1. L12 PdCu3 in No. 221, biaxial ε_∥ = -1.5%, (001) plane: PBEsol N(E) within ~0.2 eV of E_F 0.368 states/eV per atom, average Fermi velocity 7.033 10⁵ m/s, strain energy 3.304 meV atom⁻¹, mean in-plane normal stress in the tension-positive convention -2.882 GPa
2. Mg2TiO4 in P-3m1: PBE+U calculated energy band gap 4.48 eV
3. TaNbC in No. 156: r2SCAN DOS at the Fermi level 0.243 states/eV per atom
4. Cd2AsBr in R-3m: LDA ΔE_f -0.38 eV per atom
5. K2CuBiBr6 in Fm-3m, at 2 GPa: PBE (remark: without LO-TO splitting) top zone-centre optical mode 193 cm^-1
6. TaMo2C3 in No. 187, -0.8% strain applied along the [0001] axis: PET-OMat-S (machine-learned potential) strain energy 1.394 meV atom⁻¹, σ (uniaxial, tension positive) -5.260 GPa
7. Mn3CrSiO7 in P63: PBE+U lattice parameter along the a axis 8.054 Å, lattice parameter c 4.974 Å
8. Cs2RbInF6 in Fm-3m: r2SCANh calculated energy band gap 7.33 eV